Calculated properties

Q: What does rev-vdW-DF2 give for the band of the symmetric N-C stretch of CH3 bonded to N (mixed with the rock of CH3 bonded to N; Si-N stretch of N bonded to two C and Si; the higher in wavenumber of 2 such; one mode per cell) at the reacting site after the step O-H* + SiMe2(NMe2)2 → O-SiMe(NMe2)2* + CH4 on α-cristobalite SiO2(101) with 4.9 single silanols per nm² (1.6 nm² cell) (remark: such values missed their lab check in r2SCAN+rVV10; the product may have lower forms)?
A: The harmonic wavenumber is 998 cm-1.